Zn₂AlBiO₆ (space group R3, #146)
functional: DFT-r2SCAN
density: 7.096 g/cm³
mean distance to the nearest neighbour: 1.960 Å
lattice constant a: 5.187 Å
lattice constant c: 13.94 Å
mean distance from the Zn site to its 6 nearest neighbours: 2.151 Å